Calculated properties

With DFT-HSE06, we obtain for a (001)-oriented surface of orthorhombic Ba5Se4S in Immm (terminated by a half-occupied layer of BaS, with BaSe beneath, from the bulk band edges) an E_vac − E_CBM of 1.81 eV.
With DFT-HSE06, we obtain for a (100)-oriented surface of tetragonal gadolinium vanadate in I41/amd (O-terminated, with GdVO2 beneath, from the bulk band edges) an E_vac − E_CBM of 4.12 eV.
With DFT-HSE06, we obtain for a (110)-oriented surface of cubic Cd8Te7Se in F-43m (Cd4Te4-terminated, with Cd4Te3Se beneath, from the bulk band edges) an E_vac − E_CBM of 4.39 eV.
Calculations on the (100) surface of SrLaO2(O2) in Cm (ending in O over O, O and La, from the bulk band edges) with DFT-r2SCAN yield an E_vac − E_CBM of 5.54 eV.
Calculations on a (010)-oriented surface of monoclinic C8H12Li2N2O13 in P21/m (terminated by 2 H, with C2HO2 beneath, from the bulk band edges) with r2SCAN+rVV10 yield an E_vac − E_CBM of 5.52 eV.
With DFT-HSE06, we obtain for a (151)-oriented surface of orthorhombic Ba4In2O7 in Cmcm (terminated by a half-occupied layer of Ba, with InO2 beneath, from the bulk band edges) an E_vac − E_CBM of 0.67 eV.
Calculations on a (001)-oriented surface of orthorhombic Sr4(CN2)N2 in Pnma (Sr-terminated, with Sr and N beneath, from the bulk band edges) with DFT-HSE06 yield an E_vac − E_CBM of 0.06 eV.
Calculations on a (110)-oriented surface of orthorhombic molybdenum trioxide in Cmcm (O-terminated, with Mo beneath, from the bulk band edges) with DFT-r2SCAN yield an E_vac − E_CBM of 6.05 eV. Experiment gives MoO3 (Pnma) an electron affinity of 6.4 eV.
With DFT-r2SCAN, we obtain for the (20-1) surface of brannerite-type ZnV2O6 in C2/m (ending in O over V, from the bulk band edges) an E_vac − E_CBM of 6.32 eV.
Calculations on a (031)-oriented surface of orthorhombic RbLi6(BO3)2F in Pnma (terminated by 0.5 F (out of Li2B2O2F), with a half-occupied layer of Rb, 0.5 Li (out of 2 Li), 1.5 Li (out of 2 Li), a half-occupied layer of Rb, O, LiO, O, Li2B2O2F0.5 (out of Li2B2O2F) and LiO beneath, from the bulk band edges) with DFT-HSE06 yield an E_vac − E_CBM of -0.13 eV.
With DFT-r2SCAN, we obtain for a (100)-oriented surface of monoclinic CaHfSiO5 in C2/c (O-terminated, with O and CaHfSiO beneath, from the bulk band edges) an E_vac − E_CBM of 1.68 eV.
With DFT-HSE06, we obtain for the (10-1) surface of alpha-Zr2O(PO4)2 in C2/m (ending in ZrO3 over O, from the bulk band edges) an E_vac − E_CBM of 2.14 eV.
With DFT-HSE06, we obtain for a (21-34)-oriented surface of rhombohedral In3GaO6 in R-3 (InO-terminated, with InO2 beneath, from the bulk band edges) an E_vac − E_CBM of 4.16 eV.
With DFT-r2SCAN, we obtain for a (11-20)-oriented surface of rhombohedral Ca4PdO6 in R-3c (Ca2O2-terminated, with Ca beneath, from the bulk band edges) an E_vac − E_CBM of 2.15 eV.
With DFT-HSE06, we obtain for the (010) surface of CuNiF4 in P21/c (ending in 2 F over CuNi, from the bulk band edges) an E_vac − E_CBM of 4.80 eV.
Calculations on a (212)-oriented surface of meyerhofferite (CaB3O3(OH)5·H2O) (H-terminated, with OH (out of BO3H3), CaOH2 (out of CaBO3H2), a half-occupied layer of O, H, a half-occupied layer of O, BO2 (out of CaBO3H2), BO, BO3H3, 2 H, BO2H2 (out of BO3H3), BO, CaBO3H2, 2 O and H beneath, from the bulk band edges) with DFT-HSE06 yield an E_vac − E_CBM of -0.52 eV.
With DFT-HSE06, we obtain for a (010)-oriented surface of orthorhombic cesium europium bromide in Pnma (Br-terminated, with Eu beneath, from the bulk band edges) an E_vac − E_CBM of 1.42 eV.
With DFT-r2SCAN, we obtain for the (0001) surface of Ba5Ta4O15 in P-3m1 (ending in Ba over 3 O, from the bulk band edges) an E_vac − E_CBM of 1.50 eV.
Calculations on the (21-30) surface of wurtzite CdS in P63mc (ending in CdS over CdS, from the bulk band edges) with r2SCAN+rVV10 yield an E_vac − E_CBM of 4.71 eV. As measured, CdS (P63mc) has an electron affinity of 4.5 eV (n-type).
Calculations on the (001) surface of SiTe2 in I-42d (ending in half a plane of Te over Si, from the bulk band edges) with DFT-HSE06 yield an E_vac − E_CBM of 4.51 eV.
With DFT-HSE06, we obtain for a (100)-oriented surface of c-zirconium(IV) nitride (terminated by a half-occupied layer of Zr, with 2 N beneath, from the bulk band edges) an E_vac − E_CBM of 2.17 eV.
With DFT-r2SCAN, we obtain for a (001)-oriented surface of tetragonal CdZn4Se5 in I-4m2 (terminated by a half-occupied layer of Zn, with Se, Zn, Se, Zn, Se and Zn beneath, from the bulk band edges) an E_vac − E_CBM of 4.07 eV.
With r2SCAN+rVV10, we obtain for a (001)-oriented surface of monoclinic MnSn5Se6 in C2/m (terminated by a half-occupied layer of Sn, with Se beneath, from the bulk band edges) an E_vac − E_CBM of 3.76 eV.
With DFT-HSE06, we obtain for the (01-12) surface of BaNiF6 in R-3m (ending in F over 2 F, from the bulk band edges) an E_vac − E_CBM of 6.42 eV.
With r2SCAN+rVV10, we obtain for a (11-20)-oriented surface of rhombohedral In7S10 in R32 (terminated by 2 S, with 2 In beneath, from the bulk band edges) an E_vac − E_CBM of 4.82 eV.
With DFT-HSE06, we obtain for a (011)-oriented surface of orthorhombic FeAlF5 in Immm (F-terminated, with AlF beneath, from the bulk band edges) an E_vac − E_CBM of 5.50 eV.
Calculations on a (100)-oriented surface of orthorhombic HgZnS2 in Pmc21 (HgS-terminated, with ZnS beneath, from the bulk band edges) with DFT-HSE06 yield an E_vac − E_CBM of 4.56 eV.
Calculations on a (110)-oriented surface of orthorhombic LaSiAs3 in Pna21 (La-terminated, with LaAs beneath, from the bulk band edges) with DFT-r2SCAN yield an E_vac − E_CBM of 4.14 eV.
Calculations on a (101)-oriented surface of tetragonal Zn2SnSe4 in I-42m (Se-terminated, with Zn beneath, from the bulk band edges) with r2SCAN+rVV10 yield an E_vac − E_CBM of 4.63 eV.
Calculations on a (100)-oriented surface of kilchoanite (tricalcium disilicate) (terminated by a half-occupied layer of Ca, with O beneath, from the bulk band edges) with DFT-r2SCAN yield an E_vac − E_CBM of 1.30 eV.
Calculations on the (20-1) surface of MnC2O4·2H2O in C2/c (ending in 2 H over O, from the bulk band edges) with r2SCAN+U+rVV10 yield an E_vac − E_CBM of 2.52 eV.
With DFT-HSE06, we obtain for the (001) surface of Bi2MnSe4 in C2/m (ending in Se over Bi, from the bulk band edges) an E_vac − E_CBM of 3.72 eV.